Q: What does r2SCAN+rVV10 give for Ni substituting for Ir (next to 6 Ir, 4 Mg and 4 Zr) in MgZr2Ir3 (P4/mmm) (1 in 12)?
A: The density of states within about 0.4 eV of the Fermi energy is 0.509 states/eV per atom.

Task: estimate the PBEsol result for Ti₃In₂Se₆ (C2/m, #12).
Answer: density of states within about 0.4 eV of the Fermi energy 0.574 states/eV per atom, Voigt–Reuss–Hill shear modulus 27.53 GPa, Young's modulus E in the Hill approximation 68.68 GPa, ν (Hill average) 0.247, longitudinal sound velocity vl (polycrystalline) 3.817 km/s and polycrystalline shear wave velocity 2.212 km/s

Q: What does r²SCAN give for a neutral P antisite on the Ni site (P(Ni)) in NiSiP₂ (P4̄m2, #115) (32-atom host supercell)?
A: The density of states within about 0.4 eV of the Fermi energy is 0.328 states/eV per atom.

Q: What does SOGGA11 give for Fe₄RhPt (F4̄3m, #216)?
A: The density of states within about 0.4 eV of the Fermi energy is 1.221 states/eV per atom, the spin polarisation in the vicinity of the Fermi level is 27.92 % and the maximum spin magnetic moment on a single atom is 2.178 μ_B.